First-principles data

With DFT (r2SCAN), we obtain for La3N3Ni2P2(100) (#139) (film thickness 3.8 Å) a surface energy of 1.21 J/m2.